Simulation summary

AlBCdSe4 (I-4) / r²SCAN+rVV10 / formation energy per atom: -0.62 eV per atom